Simulation summary

Sc2SiSe (Cmcm) was studied in r²SCAN+rVV10, where its formation energy equals -1.4 eV/atom. NaGaSe2 (I4/mcm) was studied in r²SCAN+rVV10, where its formation energy equals -1.0 eV/atom. Within DFT-HSE06, CePa2O7 (R-3m) is found to have a formation energy of -3.7 eV/atom. Within DFT-r2SCAN, Co2CuGe2 (Pmma) is found to have a formation energy of -0.1 eV/atom.